Computed values

Q: What does DFT (PBEsol) give for the Fe-Co-Ag compound Fe<sub>2</sub>CoAg in No. 47 (remark: doubtful: it includes the strain energy of another functional's geometry)?
A: The formation energy is 0.26 eV/atom.

Task: estimate the PET-OMat-S (machine-learned potential) result for Co<sub>2</sub>NiPtSi<sub>4</sub> (cobalt nickel platinum silicide) in No. 25 (2/2 SL).
Answer: formation energy -0.46 eV/atom

Task: estimate the rSCAN result for GaAlNAs in No. 156 (remark: doubtful: it includes the strain energy of another functional's geometry).
Answer: formation energy -0.35 eV/atom

Q: What does PET-OMAD-S (machine-learned potential) give for the Nb-W-Mo compound NbWMo<sub>6</sub> in No. 47 (1/1 SL)?
A: The formation energy is -0.04 eV/atom.